r2SCAN predicts that Ba3BP3O12 (Ibca) (remark: without LO-TO splitting) has a highest zone-center phonon of 1169 cm⁻¹.